DFT results

Pt2In3 [P-3m1], point defect Ir_In (6-fold site), 1 in 18; DFT (r2SCAN); cell length a 4.561 Å; lattice parameter c 5.555 Å; average distance from the dopant site to its 6 nearest neighbors 2.865 Å; volume change per atom -0.851 %
Cs2SeCl6 [Fm-3m], neutral point defect Se_i, 36-atom cell; hybrid DFT (HSE06) (remark: doubtful); cell spin magnetic moment 0.254 μ_B; largest on-site spin moment 0.052 μ_B
BaAl2Ti2O8 [P-3], (10-11) surface, 8.2 Å film; r²SCAN+D3(BJ); specific surface energy 0.95 J/m²
CdZnSi2As4 [I-4]; sX-LDA; mean atomic volume 22.0 Å³/atom